Computed values

## MoZn2 in P63/mmc, #194, (11-23) slab
r²SCAN results
specific surface energy: 2.11 J/m^2

## Li2Mg2SiTe in R-3m
r²SCAN results
average volume per atom: 22.0 Å^3/atom

## Zn5In18AlO5N19 in Pm, #6
r2SCAN+rVV10 results
bulk modulus: 142 GPa

## Ti3Mo4C7 in R3, #146, (12-32) slab
r²SCAN results
specific surface energy: 1.37 J/m^2

## Cu4Au2Be2Te3 in P-4m2, #115
r²SCAN results
calculated E_gap: 0.00 eV

## CaRhIr in P4122, (001) surface
r²SCAN results
specific surface energy: 1.76 J/m^2

## LiGa6Si in Cmc21, #36, (0 0 1) slab
r2SCAN+rVV10 results
remark: may be polar
specific surface energy: 1.14 J/m^2

## Na5Ca4V4O16F in I-4, #82
r²SCAN results
average volume per atom: 13.2 Å^3/atom